Computed values

We ran HISS on Al_Si at the N_2O≡Si• dangling-bond site near the Si$_{4}$O$_{5}$N$_{2}$/Si(001) interface (depth in a-Si$_{4}$O$_{5}$N$_{2}$ = 4.1 Å, relative to interface 1) (remark: one site in one model; a hybrid's energy for a metal is a doubtful reference; not checked against measurements) and found that its passivation reaction energy (negative if exothermic) exchanging atoms with fcc Al and Si (Fermi level at mid-gap of Si) is -1.60 eV.